Simulation summary

According to hybrid DFT (HSE06), a substitutional vanadium impurity at the chromium site in tetragonal CrCuAl₂ (space group P4/mmm, no. 123) (sublattice concentration 1/8) has an electronic density of states near the Fermi level (within about 0.4 eV) of 0.298 states/eV per atom, a spin polarization near the Fermi level of 2.30 %, a net magnetic moment of the simulation cell (spin only) of 25.28 μB and a maximum atom-resolved spin moment of 3.519 μB.
At the DFT (r2SCAN) level, neutral antisite cobalt on the vanadium sublattice (Co_V) in cubic V₆RhCo (space group Pm3̄, no. 200) (32 atoms/cell) shows an electronic density of states near the Fermi level (within about 0.4 eV) of 0.980 states/eV per atom.
According to GAM, a neutral missing hafnium atom (VHf) in tetragonal Hf₂RuZn (space group P4/mmm, no. 123) (32 atoms/cell) has an electronic density of states near the Fermi level (within about 0.4 eV) of 0.514 states/eV per atom.
According to DFT (PBEsol), a substitutional magnesium impurity at the gold site (MgAu) in blue gold (AuIn₂) (sublattice concentration 1/8) has an electronic density of states near the Fermi level (within about 0.4 eV) of 0.345 states/eV per atom.
At the DFT (PBEsol) level, a neutral missing gallium atom (VGa) in tetragonal NbRhCoGa (space group I4̄m2, no. 119) (32 atoms/cell) shows an electronic density of states near the Fermi level (within about 0.4 eV) of 0.521 states/eV per atom.
According to vdW-DF2, rhombohedral V₂AlN (space group R3̄m, no. 166) has an electronic density of states near the Fermi level (within about 0.4 eV) of 0.969 states/eV per atom.
At the hybrid DFT (HSE06) level, cubic Mg₂YAu (space group F4̄3m, no. 216) shows an electronic density of states near the Fermi level (within about 0.4 eV) of 0.396 states/eV per atom.
At the WC level, cubic ordered V₃Sn₀.₅Ge₀.₅ (space group Pm3̄, no. 200) shows an electronic density of states near the Fermi level (within about 0.4 eV) of 1.344 states/eV per atom.
According to r2SCAN+rVV10, a neutral O interstitial in NiCu3 (space group C2/m) (32-atom cell) (remark: doubtful: the average over energy may be far from the value at the Fermi level itself, and can even change the other way) has an electronic density of states near the Fermi level (within about 0.4 eV) of 0.463 states/eV per atom.
According to AM05, a substitutional iron impurity at the vanadium site (Fe_V) in L12 VRh₃ (25% Fe doping) has an electronic density of states near the Fermi level (within about 0.4 eV) of 0.843 states/eV per atom, a spin polarization near the Fermi level of 6.85 %, a net magnetic moment of the simulation cell (spin only) of 3.779 μB and a maximum atom-resolved spin moment of 3.049 μB.
According to BEEF-vdW, a neutral missing iridium atom (VIr) (site 1 of 3) in tetragonal Sr₂Ir₄InGe₃ (space group P4̄m2, no. 115) (30 atoms/cell) has an electronic density of states near the Fermi level (within about 0.4 eV) of 0.482 states/eV per atom.
At the r2SCAN-L level, neutral antisite magnesium on the germanium sublattice (MgGe) in rhombohedral Mg₂Rh₃Ge₂ (space group R3̄m, no. 166) (28 atoms/cell) shows an electronic density of states near the Fermi level (within about 0.4 eV) of 0.427 states/eV per atom.
According to hybrid DFT (HSE06), Hf substituting for Sc (next to 7 Ga) in Sc4PdGa3 (space group Pmm2) (1 in 16) has an electronic density of states near the Fermi level (within about 0.4 eV) of 0.541 states/eV per atom.
At the hybrid DFT (HSE06) level, a substitutional silicon impurity at the carbon site (SiC) in orthorhombic molybdenum hemicarbide (space group Pbcn, no. 60) (25% Si doping) shows an electronic density of states near the Fermi level (within about 0.4 eV) of 0.465 states/eV per atom.
At the MN15-L level, trigonal Mg₆Rh₂Pd (space group P3̄m1, no. 164) shows an electronic density of states near the Fermi level (within about 0.4 eV) of 0.342 states/eV per atom.
At the DFT-LDA level, a neutral missing palladium atom (VPd) in tetragonal Ca₃Pd₄Al₄ (space group I4̄2m, no. 121) (33 atoms/cell) shows an electronic density of states near the Fermi level (within about 0.4 eV) of 0.468 states/eV per atom.
At the DFT (PBEsol) level, a substitutional titanium impurity at the niobium site (Ti_Nb) in tetragonal NbVMo₆ (space group P4/mmm, no. 123) (sublattice concentration 1/4) shows an electronic density of states near the Fermi level (within about 0.4 eV) of 0.572 states/eV per atom.
According to DFT (r2SCAN), neutral antisite germanium on the gold sublattice (GeAu) in tetragonal CaAuZn₂Ge (space group I4mm, no. 107) (25 atoms/cell) has an electronic density of states near the Fermi level (within about 0.4 eV) of 0.289 states/eV per atom.
According to mBEEF, tetragonal TiNbMo₂Al₁₂ (space group I4/mmm, no. 139) has an electronic density of states near the Fermi level (within about 0.4 eV) of 0.347 states/eV per atom.
According to DFT (PBEsol), In substituting for Mo in MoIr3 (space group P63/mmc) (16.7% In) has an electronic density of states near the Fermi level (within about 0.4 eV) of 0.514 states/eV per atom.
At the DFT (PBEsol) level, Pb substituting for Mg in BaCa4Mg (space group P4/mmm) (1 in 4) shows an electronic density of states near the Fermi level (within about 0.4 eV) of 1.168 states/eV per atom.
According to DFT (PBEsol), a neutral missing copper atom (VCu) in triclinic Pt₈PdCu₂ (space group P1̄, no. 2) (33 atoms/cell) has an electronic density of states near the Fermi level (within about 0.4 eV) of 1.203 states/eV per atom.
According to DFT (r2SCAN), VNi6In (space group P4/mmm) (remark: doubtful: the average over energy may be far from the value at the Fermi level itself, and can even change the other way) has an electronic density of states near the Fermi level (within about 0.4 eV) of 0.642 states/eV per atom.
According to rMS-RPBEl, Ta substituting for Ti in TiRh4Zn2Al (space group P4/mmm) (1 in 4) has an electronic density of states near the Fermi level (within about 0.4 eV) of 0.218 states/eV per atom.